Calculated properties

At the HSE06 level, an As dangling bond (backed by one As, one Ga and one In) with added NH2 near the interface of Al2O3 on As-terminated In0.5Ga0.5As(001) (1.3 Å inside In0.5Ga0.5As from interface 2, where its bottom As-terminated (001) surface meets Al2O3) (remark: one site in one model; one charge is only metastable; a lower structure may be missing; the passivant also bonds to other atoms; the defect moves or rebonds away from this site; its depth differs with its charge; this method missed its lab check) shows a transition level above valence band of In0.5Ga0.5As (0/-1) of 0.79 eV, a transition level above valence band of In0.5Ga0.5As (0/-2) of 0.71 eV and a transition level above valence band of In0.5Ga0.5As (-1/-2) of 0.64 eV.